LDA gives Sn2GeC (C2/m) (remark: doubtful: it includes the strain energy of another functional's geometry) an excess enthalpy over a mechanical mixture of C2/m SnGe and C2/m SnC of 167.8 meV atom⁻¹.